crystal; space group; case; functional; remark; top zone-centre optical mode [cm⁻¹]
WGe2; P6222; on the lattice of CrGe2; HSE06 hybrid DFT; without LO-TO splitting; 310